DFT results

We ran r2SCAN meta-GGA on KFeO(SO<sub>4</sub>) [Cc] and found that its magnetic moment is 0.0 μB/atom.
When V3Tc4B3 [P63mc] is calculated with r2SCAN meta-GGA, the magnetic moment is 0.0 μB/atom.
We ran DFT (PBE) on KMn2O4 [C2/m] and found that its magnetic moment is 0.0 μB/atom.
When Ac<sub>2</sub>Ni<sub>2</sub>O<sub>5</sub> [Pbam] is calculated with r2SCAN+U, the magnetic moment is 0.0 μB/atom.
When KCr3Se3 [P63/m] is calculated with DFT (PBE), the magnetic moment is 0.0 μB/atom.
When Be<sub>3</sub>TiN<sub>3</sub> [P6<sub>3</sub>/mmc] is calculated with r2SCAN+rVV10, the magnetic moment is 0.0 μB/atom.
We ran r2SCAN+U on CoMoO(PO4) [Imma] and found that its magnetic moment is 0.0 μB/atom.
We ran DFT (PBE) on Pt2MnAl [I4/mmm] and found that its magnetic moment is 0.0 μB/atom.